Simulation summary

Q: What does PBEsol+SOC give for Ni5Pt2Co2 (space group C2/m, No. 12)?
A: The calculated band gap is 0.00 eV.

Task: estimate the r2SCAN+D3(BJ)-ATM result for a V_Se^{×} center (site 2 of 2) in Y2Se3 (yttrium(III) selenide) (space group C2/m, No. 12) (30-atom supercell) (remark: doubtful: the moment doesn't fit the electron count, so bands are partly filled on this k-mesh).
Answer: net spin moment of the cell 1.216 μB and largest spin moment on one atom 0.079 μB